Computed values

ωB97X-D3(BJ) run on gaseous TiF(OH)3⁻, doublet, anion of: fluorotrihydroxotitanium finished: minimum Hirshfeld spin population on an OH ligand = 0.02, maximum spin population on an individual hydroxide ligand from Hirshfeld analysis = 0.03
ωB97X-D3(BJ) run on gaseous SnF(OH)3⁺, doublet, cation of: fluorotrihydroxotin finished: minimum Hirshfeld spin population on an OH ligand = -0.01, maximum spin population on an individual hydroxide ligand from Hirshfeld analysis = 0.50